First-principles data

At the r2SCAN meta-GGA level, vacancy-assisted cadmium migration in cubic HfN (Fm3̄m, #225) (on Hf's site, paired with a vacancy of Hf) shows a Bader charge of Cd (in the lowest state) of 1.08 e, a magnetic moment of Cd (in the lowest state) of 0 μB, a relaxation volume (in the lowest state) of 0.5 Å³ and a shortest Cd-N distance (in the lowest state) of 2.33 Å.
At the HSE06 hybrid DFT level, Sc on Hf's site next to Ta on Hf's site in monoclinic HfO2 (P21/c) (charge +1, spin 1/2, about C1 symmetry, nucleus: O with 3 Hf at 2.04 to 2.18 Å, 2.72 Å from the atom with the most spin) (remark: the sign means little, as η is near 1) shows a quadrupole coupling eQVzz/h of ¹⁷O of 1.41 MHz and a field-gradient asymmetry η of 0.99.
At the HSE06 hybrid DFT level, Na on Al's site in zinc-blende AlP (F-43m) shows a transition level above valence band (+1/0) of 0.30 eV.
At the HSE06 on r2SCAN geometries level, an O atom (bonded to 1 In and 2 Zn; 2.77 Å from the defect) at an O vacancy (charge +2; the missing O was bonded to 2 In, 1 Ga and 1 Zn; nearest metals Zn at 2.2 Å, In at 2.3 Å, In at 2.3 Å, Ga at 2.9 Å and Ga at 3.2 Å) in amorphous 1:3:2 indium-gallium-zinc oxide (remark: such values missed their lab check; a learned potential made the glass) shows a quadrupole coupling C_Q of ¹⁷O of 3.40 MHz.